Compound	System	Theory	Remark	V contribution to the conduction band minimum [%]	CBM spin splitting (minority − majority) [eV]
2H-WS2:V (P63/mmc, 12.5% W-site substitution, [V] = 2.3×10²¹ cm⁻³)	bulk layered compound, periodic impurities in the neutral charge state, lattice vectors from r2SCAN+rVV10 before doping, SOC off	TASK on r2SCAN+rVV10 geometries	not checked against measurements	23	0.022